DFT results

methylated amorphous SiO2 (a model of SiOCH), with 2.8 Si-CH3 and 1.4 OH per nm², reaction O-H* + Ru(EtCp)(NC4H4) → O-Ru(EtCp)* + pyrrole (Ru(EtCp)(NC4H4) = (ethylcyclopentadienyl)(pyrrolyl)ruthenium) at a full inhibitor layer of (dimethylamino)trimethylsilane (bound by SiMe3(NMe2) + H* → SiC3H9* + C2H7N; 0.7 per nm²), 1.45 nm² cell, gas at 10 Pa / transition-state theory on optB88-vdW//r²SCAN+rVV10 (remark: not checked against measurements; from a constrained structure, not a true saddle; one patch of a glass that a learned potential made; the slab may have a lower form; the true top may be higher; with estimated vibrations) / log10 of the site-normalized net reaction rate in s⁻¹ at 150 °C, with competing channels neglected -10.5 / log10 of the site-normalized net reaction rate in s⁻¹ at 250 °C, with competing channels neglected -7.8 / log10 of the site-normalized net reaction rate in s⁻¹ at 350 °C, with competing channels neglected -6.1
amorphous Al2O3 with 7.2 OH per nm², reaction O-H* + MoCl5 → O-MoCl4* + HCl at a full inhibitor layer of pyrrole (bound by pyrrole + OH* → C4H4N* + H2O; 2.7 per nm²), 1.11 nm² cell, gas at 10 Pa / transition-state theory on optB88-vdW//r²SCAN+rVV10 (remark: not checked against measurements; from a constrained structure, not a true saddle; one patch of a glass that a learned potential made; the separated products may be too high; the slab has a lower form; the true top may be higher; with estimated vibrations) / log10 of the site-normalized net reaction rate in s⁻¹ at 250 °C, with competing channels neglected 4.1 / log10 of the site-normalized net reaction rate in s⁻¹ at 400 °C, with competing channels neglected 4.1 / log10 of the site-normalized net reaction rate in s⁻¹ at 550 °C, with competing channels neglected 3.9
bare Ru(0001), reaction RuO4 → RuO3* + O* at a full inhibitor layer of trimethylamine (bound by NMe3 → C3H8N* + ½ H2; 3.2 per nm²), 1.57 nm² cell, gas at 10 Pa / transition-state theory on optB88-vdW//r²SCAN+rVV10 (remark: not checked against measurements; from a constrained structure, not a true saddle; with estimated vibrations) / log10 of the site-normalized net reaction rate in s⁻¹ at 150 °C, with competing channels neglected 4.1 / log10 of the site-normalized net reaction rate in s⁻¹ at 250 °C, with competing channels neglected 3.6 / log10 of the site-normalized net reaction rate in s⁻¹ at 350 °C, with competing channels neglected 3.1
bare W(110), reaction [C7H7N]H* + Hf(NMe2)4 → [C7H7N]Hf(NMe2)3* + HNMe2 (Hf(NMe2)4 = tetrakis(dimethylamido)hafnium) at a full inhibitor layer of p-toluidine (bound by toluidine → C7H8N* + ½ H2; 2.0 per nm²), 1.48 nm² cell, gas at 10 Pa / transition-state theory on rev-vdW-DF2//r²SCAN+rVV10 (remark: not checked against measurements; with estimated vibrations) / log10 of the site-normalized net reaction rate in s⁻¹ at 150 °C, with competing channels neglected -3.7 / log10 of the site-normalized net reaction rate in s⁻¹ at 250 °C, with competing channels neglected -4.3 / log10 of the site-normalized net reaction rate in s⁻¹ at 350 °C, with competing channels neglected -4.7
a-Si₃N₄ with 4.3 NH₂/nm² and 4.3 NH/nm², reaction [C5H7O2]* + HfI4 → I* + [C5H7O2]HfI3 at a full inhibitor layer of acetylacetone (enol) (bound by Hacac + NH2* → C5H7O2* + NH3; 3.4 per nm²), lateral cell area 1.16 nm², under 10 Pa of gas / transition-state theory on r²SCAN+rVV10 (remark: not checked against measurements; a higher saddle may lie on the way; its edge-sharing tetrahedra may be unusually reactive; one patch of a glass that a learned potential made; the slab has a lower form; with estimated vibrations) / log10 of the site-normalized net reaction rate in s⁻¹ at 150 °C, with competing channels neglected -33.7 / log10 of the site-normalized net reaction rate in s⁻¹ at 250 °C, with competing channels neglected -26.4 / log10 of the site-normalized net reaction rate in s⁻¹ at 350 °C, with competing channels neglected -22.6
amorphous HfO₂ with 6.7×10¹⁴ OH/cm², reaction HfCl4 → HfCl3* + Cl* at a full inhibitor layer of acetic acid (bound by AcOH + OH* → C2H3O2* + H2O; 6.7 per nm²), less one molecule per cell,, lateral cell area 1.19 nm², under 10 Pa of gas / transition-state theory on optB88-vdW//r²SCAN+rVV10 (remark: not checked against measurements; one patch of a glass that a learned potential made; the product can fall back, so it assumes a further step that takes 1 s; with estimated vibrations) / log10 of the site-normalized net reaction rate in s⁻¹ at 150 °C, with competing channels neglected -14.0 / log10 of the site-normalized net reaction rate in s⁻¹ at 250 °C, with competing channels neglected -11.2 / log10 of the site-normalized net reaction rate in s⁻¹ at 350 °C, with competing channels neglected -10.2
bare TiN(100), reaction Hacac → acac* + H* (by O-H scission, with the H going to the surface's N; Hacac = acetylacetone (enol)), 1.16 nm² cell, gas at 10 Pa / transition-state theory on r²SCAN+rVV10 (remark: this method missed its lab check on sticking probabilities; a structure isn't fully relaxed; the product can fall back, so it assumes a further step that takes 1 s) / log10 of the site-normalized net reaction rate in s⁻¹ at 150 °C, with competing channels neglected -5.1 / log10 of the site-normalized net reaction rate in s⁻¹ at 250 °C, with competing channels neglected -3.9 / log10 of the site-normalized net reaction rate in s⁻¹ at 350 °C, with competing channels neglected -3.0 / log10 of the site-normalized net reaction rate in s⁻¹ at 450 °C, with competing channels neglected -3.2
amorphous TiO₂ with 4.1×10¹⁴ OH/cm², reaction O-[C3H9Si]* + MoO2Cl2 → O-MoOCl2(O[C3H9Si])* at a full inhibitor layer of (dimethylamino)trimethylsilane (bound by SiMe3(NMe2) + H* → SiC3H9* + C2H7N; 3.4 per nm²), lateral cell area 1.46 nm², under 10 Pa of gas / transition-state theory on rev-vdW-DF2//r²SCAN+rVV10 (remark: not checked against measurements; one patch of a glass that a learned potential made; the product can fall back, so it assumes a further step that takes 1 s; with estimated vibrations) / log10 of the site-normalized net reaction rate in s⁻¹ at 250 °C, with competing channels neglected -10.8 / log10 of the site-normalized net reaction rate in s⁻¹ at 400 °C, with competing channels neglected -11.3 / log10 of the site-normalized net reaction rate in s⁻¹ at 550 °C, with competing channels neglected -11.8